hexagonal Nb₂VFe₃ in P6₃/mmc; r²SCAN; nearest neighbours (Fe–Fe) 2.41 Å; nearest neighbours (V–Fe) 2.48 Å; nearest neighbours (Nb–V) 2.86 Å
monoclinic NaSrVS₄ in P2₁/m; r²SCAN; nearest neighbours (V–S) 2.11 Å; nearest neighbours (Na–S) 2.89 Å; nearest neighbours (Sr–S) 3.00 Å
monoclinic Rb₂TlAs in P2₁/m; r²SCAN+rVV10; nearest neighbours (Tl–As) 2.81 Å; nearest neighbours (Rb–As) 3.51 Å
SrBi in P63/mmc; r²SCAN+rVV10; nearest neighbours (Bi–Bi) 3.38 Å; nearest neighbours (Sr–Bi) 3.43 Å
tetragonal La₅Rh₁₅B₄ in P4/mmm; r²SCAN; nearest neighbours (Rh–B) 2.06 Å; nearest neighbours (Rh–Rh) 2.83 Å; nearest neighbours (La–Rh) 2.91 Å
cubic Hf₃Pd₃Sb₄ in I4̄3d; r²SCAN; nearest neighbours (Pd–Sb) 2.65 Å; nearest neighbours (Hf–Pd) 2.87 Å
orthorhombic Pm₂NpN₄ in Pbam; r²SCAN; nearest neighbours (Np–N) 2.01 Å; nearest neighbours (Pm–N) 2.43 Å
rhombohedral Sr₂Ni₁₇ in R3̄m; r²SCAN; nearest neighbours (Ni–Ni) 2.33 Å; nearest neighbours (Sr–Ni) 2.99 Å